| Compound | Symmetry | Theory | Mean electron effective mass [electron masses] |
|---|---|---|---|
| ScInN2 | C2/m | GGA-PBEsol | 0.23 |